Crystal & Space group & Case & Functional & Surface energy [J/m²] \\
\hline
LaYMn₄Si₄(103) surface & P4/mmm & - & r²SCAN & 1.2 \\
RbLi2BO3 & Pnma & (111) surface & r2SCAN+rVV10 & 0.7 \\
Tb₂PbN(101̄0) surface & P6₃/mmc & - & r²SCAN & 1.0 \\
orthorhombic LaTiO₃(101) surface & - & - & r²SCAN & 1.4 \\
In₄S(310) surface & I4/m & - & r2SCAN+rVV10 & 0.3 \\
Ga₂TeS₂(103) surface & I4₁md & - & r²SCAN & 0.6 \\
Ba₂CaWO₆(100) surface & I4/m & - & r²SCAN & 1.1 \\
Cu8GeS6 & Pna21 & (100) surface & r²SCAN & 0.2 \\